crystal  symmetry  system  theory  result
ordered BaSe<sub>0.25</sub>Te<sub>0.75</sub>  #65  (001) biaxial strain, ε = +1.6%  N12  calculated minimum vertical band gap 1.623 eV
BeCd<sub>2</sub>ZnTe<sub>4</sub>  #82  -  PET-MAD-S 1.6 (machine-learned potential)  formation energy per atom -0.56 eV per atom
Ca6S5Se  C2/m  -3% uniaxial strain along [100]  vdW-DF3-opt2  energy relative to the unstrained structure 6.077 meV atom⁻¹; uniaxial stress (+ tensile, − compressive) -2.765 GPa
Na4OBrI  #107  -  HSE06  average volume per atom 23.4 Å³ per atom